Computed values

[GGA-PBEsol] GaIn3Te3Se, free-standing 2D crystal (remark: doubtful): CBM depth below vacuum = 4.39 eV
[optB88-vdW] rhombohedral Al3Ga2N4P in R3m: N(E) within ~0.4 eV of EF = 0.073 states/eV per atom
[HISS] tetragonal AlGaCa6 (1 0 0) surface in I4/mmm, 13.1 Å thick layer: calculated band gap = 0.00 eV
[PET-OMat-S (machine-learned potential)] IrCo2Ag in R-3m: heat of formation = 0.17 eV per atom